[DFT-PBEsol] WCo4Ir4 in Cm: volumetric mass density = 17.51 g/cc, mean nearest-neighbor separation = 2.566 Å, lattice constant a = 11.11 Å, b = 3.650 Å, lattice constant c = 7.803 Å, lattice angle β of the conventional cell = 134.6 °
[rVV10] Pb₆H₁₈F₂N₂Pd in No. 12: electron band mass = 0.48 m_e
[DFT-r2SCAN] Rh₅Ni in No. 65: density of electronic states g(E) within roughly 0.2 eV on either side of the Fermi level = 1.655 states/eV per atom, Voigt–Reuss–Hill shear modulus = 136.0 GPa, Young's modulus (Voigt–Reuss–Hill average) = 349.4 GPa, Poisson's ratio (Hill) = 0.285, speed of sound (longitudinal, polycrystalline) = 6.144 km/s, vt (polycrystal) = 3.371 km/s
[CHGNet 0.3.0 (machine-learned potential)] TiNi₄Pt in No. 216, under 10 GPa pressure: average volume per atom = 11.7 A^3/atom